With PBEsol, we obtain for tetragonal Nb8In intermetallic (I4/mmm, no. 139) a bulk modulus of 171 GPa. With SevenNet-0 (machine-learned potential), we obtain for rhombohedral cadmium hafnium oxide (Cd2Hf7O16) (R-3, no. 148) a bulk modulus of 178 GPa. With PBEsol, we obtain for monoclinic Cl2 S1 Sb2 Se1 Zn1 (Cm, no. 8) a bulk modulus of 24 GPa. With PBEsol, we obtain for tetragonal MgGa6Al intermetallic (P4/mmm, no. 123) a bulk modulus of 59 GPa. Calculations on Pt3Ni3GeSi5 (P4mm) with PET-OMat-S (machine-learned potential) yield a bulk modulus of 159 GPa. Calculations on cubic ZrGa6 intermetallic (Fm-3m, no. 225) with PBEsol yield a bulk modulus of 78 GPa. Calculations on IrGe2 (Fm-3m) with BEEF-vdW yield a bulk modulus of 129 GPa. Calculations on monoclinic zirconium hafnium vanadium nitride (Zr4HfVN6) (C2/m, no. 12) with PET-OMat-S (machine-learned potential) yield a bulk modulus of 145 GPa. With PBEsol, we obtain for tetragonal Fe5Ga intermetallic (P4/mmm, no. 123) a bulk modulus of 150 GPa. Calculations on InGa2Al3P6 (R3) with GFN1-xTB (tight binding) yield a bulk modulus of 71 GPa. Calculations on tetragonal sodium zinc aluminum selenide (NaZn2AlSe4) (I-42m, no. 121) with PBEsol yield a bulk modulus of 51 GPa. With rVV10, we obtain for hexagonal yttrium cobalt aluminum silicide (Y3CoAl3Si2) (P-62m, no. 189) a bulk modulus of 95 GPa.